{"formula": "diamond cubic Si", "sg": "Fd-3m", "case": "Au on Si's site next to In on Si's site, net spin 1 μB at charge +1 and 2 μB at charge 0", "xc": "DD-r2SCAN", "remark": "the spin is unsure; such values missed their lab check", "Franck–Condon relaxation energy in charge state +1 after a vertical transition from charge state 0 [eV]": 0.05, "Huang–Rhys factor for lattice relaxation after the charge-state change 0 → +1, evaluated in charge state +1": 3.6, "effective phonon frequency ħΩ for charge state +1 in the +1/0 configuration coordinate diagram [meV]": 14, "Franck–Condon relaxation energy in charge state 0 after a vertical transition from charge state +1 [eV]": 0.07, "Huang–Rhys factor for lattice relaxation after the charge-state change +1 → 0, evaluated in charge state 0": 4.6, "effective phonon frequency ħΩ for charge state 0 in the +1/0 configuration coordinate diagram [meV]": 15}
{"formula": "monoclinic hafnia", "sg": "P21/c, #14", "case": "Te-for-O substitution, 4-fold Hf-coordinated O site, mean distance 2.20 Å, total magnetic moment 0 μB for q = +4 and 1 μB for q = +3", "xc": "DFT-HSE06", "remark": "it has rearranged away from the named sites; one charge is never the lowest (negative U); an unsure charge correction; such values missed their lab check", "Franck–Condon relaxation energy in charge state +4 after a vertical transition from charge state +3 [eV]": 1.58, "Huang–Rhys factor for lattice relaxation after the charge-state change +3 → +4, evaluated in charge state +4": 45, "effective phonon frequency ħΩ for charge state +4 in the +4/+3 configuration coordinate diagram [meV]": 31, "Franck–Condon relaxation energy in charge state +3 after a vertical transition from charge state +4 [eV]": 1.44, "Huang–Rhys factor for lattice relaxation after the charge-state change +4 → +3, evaluated in charge state +3": 49, "effective phonon frequency ħΩ for charge state +3 in the +4/+3 configuration coordinate diagram [meV]": 25}
{"formula": "β-silicon nitride", "sg": "P63/m, #176", "case": "Pt-for-Si substitution, N↑ − N↓ equivalent to 1 μB at q = +1 and 0 μB at q = 0", "xc": "DFT-r2SCAN", "remark": "such values missed their lab check", "Franck–Condon relaxation energy in charge state +1 after a vertical transition from charge state 0 [eV]": 0.52, "Huang–Rhys factor for lattice relaxation after the charge-state change 0 → +1, evaluated in charge state +1": 11, "effective phonon frequency ħΩ for charge state +1 in the +1/0 configuration coordinate diagram [meV]": 34, "Franck–Condon relaxation energy in charge state 0 after a vertical transition from charge state +1 [eV]": 0.57, "Huang–Rhys factor for lattice relaxation after the charge-state change +1 → 0, evaluated in charge state 0": 11, "effective phonon frequency ħΩ for charge state 0 in the +1/0 configuration coordinate diagram [meV]": 37}
{"formula": "α-quartz silicon dioxide", "sg": "P3221, #154", "case": "N interstitial, N↑ − N↓ equivalent to 0 μB at q = +1 and 1 μB at q = 0", "xc": "DD-r2SCAN", "remark": "a lower electronic state was found; such values missed their lab check", "Franck–Condon relaxation energy in charge state +1 after a vertical transition from charge state 0 [eV]": 1.77, "Huang–Rhys factor for lattice relaxation after the charge-state change 0 → +1, evaluated in charge state +1": 27, "effective phonon frequency ħΩ for charge state +1 in the +1/0 configuration coordinate diagram [meV]": 59, "Franck–Condon relaxation energy in charge state 0 after a vertical transition from charge state +1 [eV]": 1.78, "Huang–Rhys factor for lattice relaxation after the charge-state change +1 → 0, evaluated in charge state 0": 27, "effective phonon frequency ħΩ for charge state 0 in the +1/0 configuration coordinate diagram [meV]": 61}
{"formula": "4H-silicon carbide", "case": "vacancy on the C sublattice, quasi-cubic C site, spin moment 0 μB in charge state +2 and 1 μB in charge state +1", "xc": "DD-r2SCAN", "remark": "such values missed their lab check", "Franck–Condon relaxation energy in charge state +2 after a vertical transition from charge state +1 [eV]": 0.64, "Huang–Rhys factor for lattice relaxation after the charge-state change +1 → +2, evaluated in charge state +2": 14, "effective phonon frequency ħΩ for charge state +2 in the +2/+1 configuration coordinate diagram [meV]": 42, "Franck–Condon relaxation energy in charge state +1 after a vertical transition from charge state +2 [eV]": 0.55, "Huang–Rhys factor for lattice relaxation after the charge-state change +2 → +1, evaluated in charge state +1": 12, "effective phonon frequency ħΩ for charge state +1 in the +2/+1 configuration coordinate diagram [meV]": 41}